First-principles data

At the r2SCAN+rVV10 level, a vacuum-separated Hf0.5Zr0.5O2 (101) slab containing 8 cation planes and constructed from the nonpolar orthorhombic structure (space group Pbcn) (indices defined for lattice constants 4.9, 5.7, 5.2 Å, hafnium and zirconium occupying alternate planes, double-sided adsorption with 2 H2O per side in a 41 Å² cell) (remark: not checked against measurements; it may have no barrier to the lower form; only metastable) shows an excess energy over the bulk monoclinic (P21/c) polymorph and free H2O molecules at 0 K of 254.3 meV per cation and an E_rel with respect to the lowest minimum located for this film of 11 meV per cation. At the r2SCAN+rVV10 level, a free-standing HfO2 slab (parent phase: antipolar orthorhombic Pbca, orientation: (210), cation layers: 8) (H2O adsorbed on both surfaces at 6 per 73 Å² each, indexed to lattice parameters 10.0, 5.2 and 5.0 Å) (remark: not checked against measurements) shows an excess energy over the bulk monoclinic (P21/c) polymorph and free H2O molecules at 0 K of -57.5 meV per cation and a ΔE_bulk of the parent phase relative to the m-phase (P21/c) of 24.0 meV per cation. At the r2SCAN+rVV10 level, a free-standing ZrO2 slab (parent phase: antipolar orthorhombic Pbca, orientation: (210), cation layers: 8) (H2O adsorbed on both surfaces at 3 per 74 Å² each, indexed to lattice parameters 10.1, 5.3 and 5.1 Å) (remark: not checked against measurements) shows an excess energy over the bulk monoclinic (P21/c) polymorph and free H2O molecules at 0 K of 202.9 meV per cation and a ΔE_bulk of the parent phase relative to the m-phase (P21/c) of 21.0 meV per cation.